Zn3BeO4 (space group #121) by DFT (r2SCAN) → square root of the c-axis mean-square displacement (MSD) of Zn at 298 K 0.083 angstrom, rms vibrational amplitude of zinc in a direction perpendicular to c at 298 K 0.079 angstrom, square root of the c-axis mean-square displacement (MSD) of Be at 298 K 0.079 angstrom, rms vibrational amplitude of beryllium in a direction perpendicular to c at 298 K 0.077 angstrom, square root of the c-axis mean-square displacement (MSD) of O at 298 K 0.079 angstrom, rms vibrational amplitude of oxygen in a direction perpendicular to c at 298 K 0.075 angstrom
Gd3BiO3 (space group #12) by DFT (r2SCAN) → percent a-axis strain at 1% volumetric strain 0.39, percent change in lattice parameter b per 1% change in volume 0.19, Δc/c0 in percent at a ΔV/V0 of 1% 0.41
IO3 (space group #2) by hybrid DFT (HSE06) → high-frequency relative permittivity 4.47, RI 2.11, Δn 0.589, sub-bandgap reflectance 0.128, electronic polarisability 6.86 Å³ per formula unit
CaMgCoF6 (space group #163) by r2SCAN+U → phonon free energy at 50 K 52 meV/atom, phonon free energy at 100 K 50 meV/atom, phonon free energy at 200 K 40 meV/atom, phonon free energy at 298 K 21 meV/atom, phonon free energy at 600 K -77 meV/atom, phonon free energy at 1000 K -264 meV/atom